According to CHGNet 0.3.0+D3(BJ) (machine-learned potential), ordered W₀.₅Mo₀.₅SSe [P-6m2] (uniaxial [1-100] strain of +1%) has a ΔE vs. the undeformed cell of 0.776 meV/atom and an axial stress under uniaxial loading (tensile positive) of 1.258 GPa.
According to EAM (force field), CoPdNi [P3m1] (-3% biaxial strain in the (11-20) plane) has an atomic volume of 12 Å³/atom.